Calculated properties

- a-CaMgSi2O6, reaction Si-O + H2O → Si-OH + H-O of one molecule with one Si-O bond, at one 1.61 Å bond of the attacked SiO4 unit, selected for low transition-state energy, the leaving O bound to 1 Si and 3 Ca at 94°, 105° and 136° from the bond: r2SCAN+rVV10 (remark: a learned potential made the glass; other bonds change too; the attacked bond doesn't fully break) zero-point correction to the reaction energy (from the free gas and the empty glass) 0.14 eV